{"formula": "Zn-doped wurtzite GaN with 6.25% cation substitution and compensating N vacancies on 2.08% of N sites", "case": "fully relaxed Ga45Zn3N47 supercell, one special quasi-random structure", "xc": "r2SCAN+rVV10", "average Bader charge of Ga [e]": 1.66, "average Bader charge of Zn [e]": 1.08, "average Bader charge of N [e]": -1.66}
{"formula": "layered hexagonal GaN alloyed with Gd (8.33% of the cation sublattice), flat layers imposed", "case": "lattice-matched in plane to wurtzite (0001), biaxially strained by 0%, one SQS supercell (Ga44Gd4N48)", "xc": "r2SCAN+rVV10", "average Bader charge of Ga [e]": 1.68, "average Bader charge of Gd [e]": 1.91, "average Bader charge of N [e]": -1.70}
{"formula": "vacancy-compensated Ga-doped Hf0.5Zr0.5O2 (monoclinic, P21/c) with 12.5% Ga on cation sites and 3.12% vacancies on O sites", "case": "in-plane lattice fixed to the polar phase's (001) plane at 0% biaxial strain, most stable orientation of this phase, one Hf14Zr14Ga4O62 special quasirandom structure", "xc": "r2SCAN+rVV10", "average Bader charge of Ga [e]": 2.01, "average Bader charge of Hf [e]": 2.72, "average Bader charge of Zr [e]": 2.67, "average Bader charge of O [e]": -1.35}
{"formula": "sphalerite-structure GaN:Y (25 at.% of cations)", "case": "fully relaxed Ga36Y12N48 supercell, one special quasi-random structure", "xc": "r2SCAN+rVV10", "average Bader charge of Ga [e]": 1.61, "average Bader charge of Y [e]": 1.97, "average Bader charge of N [e]": -1.70}
{"formula": "rock salt GaN with compensating vacancies on 4.17% of the cation sites and compensating vacancies on 4.17% of the N sites", "case": "Ga46N46 cell at its equilibrium lattice parameters", "xc": "r2SCAN+rVV10", "average Bader charge of Ga [e]": 1.73, "average Bader charge of N [e]": -1.73}
{"formula": "layered hexagonal GaN alloyed with Sc (8.33% of the cation sublattice), flat layers imposed", "case": "fully relaxed Ga44Sc4N48 supercell, one special quasi-random structure", "xc": "r2SCAN+rVV10", "average Bader charge of Ga [e]": 1.70, "average Bader charge of Sc [e]": 1.91, "average Bader charge of N [e]": -1.72}
{"formula": "antipolar Pbca phase of ZrO2 with Ga and Nb substituted on 12.5% and 12.5% of the cation sites, respectively", "case": "fully relaxed Zr24Ga4Nb4O64 supercell, one special quasi-random structure", "xc": "r2SCAN+rVV10", "average Bader charge of Ga [e]": 2.02, "average Bader charge of Zr [e]": 2.69, "average Bader charge of Nb [e]": 2.87, "average Bader charge of O [e]": -1.31}
{"formula": "layered hexagonal GaN alloyed with B (6.25% of the cation sublattice), flat layers imposed", "case": "fully relaxed Ga45B3N48 supercell, one special quasi-random structure", "xc": "r2SCAN+rVV10", "average Bader charge of Ga [e]": 1.70, "average Bader charge of B [e]": 2.26, "average Bader charge of N [e]": -1.73}